DFT results

MACE-MPA-0 (machine-learned potential) run on Bi2Pb2O7 (space group Fd-3m) finished: formation energy per atom = -1.20 eV per atom